Calculated properties

Compound  Space group  Theory  Result
CoPTe  Pmn21  r²SCAN  electrons per atom (filled shells, Te 5p) 4.0; band centre from the Fermi level (filled shells, Te 5p) -4.55 eV
rhombohedral Mg₂Pd₃Sn₂  R3m, no. 160  r²SCAN  absorption of a small sphere in water (400 to 700 nm) 32 μm²/μm³; absorption of a small sphere in water (700 to 1350 nm) 4.0 μm²/μm³
orthorhombic GdPd₂Ga  Pnma, no. 62  r²SCAN  resistivity times mean free path along worst axis 23.1 ×10⁻¹⁶ Ω m²; spin polarisation of current -14 %
rhombohedral MgVO₂  R3̄m, no. 166  r2SCAN+U shifted to the HSE06 gap  onset of direct absorption at 1 per μm 3.93 eV; computed onset above band gap 0.78 eV; onset of direct absorption at 10 per μm 4.24 eV; direct absorption at 589 nm 0.00 per μm; efficiency of an ideal solar cell 0.5 μm thick by direct absorption 0.1 %